ωB97X-D3(BJ) gives the reactant-complex minimum on the gas-phase potential energy surface for the protolysis MoCl4 + (CH3)2NNH2 → Mo(CH3N(CH3)NH)Cl3 + HCl (triplet) an entropy minus the summed entropies of the isolated reactants, all at 1 bar and 298 K of -185.3 J/(mol K), a Hirshfeld charge of the first reactant fragment of -0.18 e and a net spin population (α − β) on the first reactant moiety of 1.96.
optB86b-vdW on r2SCAN geometries gives Sn migration by the vacancy mechanism in RuAl (Pm-3m) (on Ru's site, paired with a vacancy of Ru) (remark: the same calculation in r2SCAN missed its lab check; may not be converged with the cell's size; an upper bound) an activation energy for diffusion with a frozen-in vacancy concentration of 2.14 eV.